Simulation summary

Task: estimate the r2SCAN on HSE06 geometries result for interstitial hydrogen (H_i) in HfO2 (hafnia) in Pca21 (charge 0, spin 1/2, about C1 symmetry, nucleus: Hf with 7 O at 2.05 to 2.22 Å, 4.6 Å from the atom with the most spin) (remark: hardly checked against measurements for such a metal; this charge is never the stable one; the electron may be partly the host's own; the orbital term is left out, and may be large; the isotropic part lacks core polarization).
Answer: isotropic ¹⁷⁷Hf hyperfine coupling a 27.6 MHz and axial ¹⁷⁷Hf hyperfine coupling b (A∥ = a + 2b) 0.90 MHz

Q: What does DD-PBE0 on HSE06 geometries give for Ga on Hf's site in HfZrO4 in Pc (polar orthorhombic phase, Hf and Zr in alternate (001) planes, charge 0, spin 1/2, about C1 symmetry, nucleus: Hf with 7 O at 2.03 to 2.28 Å, 3.77 Å from the atom with the most spin) (remark: a lower, rearranged state exists; the isotropic part lacks core polarization)?
A: The isotropic ¹⁷⁷Hf hyperfine coupling a is -3.13 MHz and the axial ¹⁷⁷Hf hyperfine coupling b (A∥ = a + 2b) is 0.08 MHz.

Q: What does HSE06 give for the hydrogen–vacancy complex (H_i–V_O) in HfSiO4 (hafnium orthosilicate) in I41/amd (charge -2, spin 1/2, about C1 symmetry, nucleus: Hf with 1 H at 1.86 Å and 6 O at 2.20 to 2.64 Å, with the most spin) (remark: hardly checked against measurements for such a metal; the orbital term is left out, and may be large; the isotropic part lacks core polarization)?
A: The isotropic ¹⁷⁷Hf hyperfine coupling a is -41.5 MHz and the axial ¹⁷⁷Hf hyperfine coupling b (A∥ = a + 2b) is -9.26 MHz.